Simulation summary

Q: What does PBEsol give for a 2D form of ZrSeTe [No. 156] (2 layers)?
A: The DOS near E$_{F}$ (about ±0.2 eV) is 0.259 states/eV per atom.